| Formula | System | Method | Remark | Reaction enthalpy at 298 K [kJ/mol] | Reaction entropy at 298 K and 1 bar [J/(mol K)] |
|---|---|---|---|---|---|
| gas-phase reaction Zn(C2H5)(acac) → Zn(C2H5) + acac | acac: acetylacetonate | PBE0-D3(BJ) | not checked against measurements | 391.5 | 197 |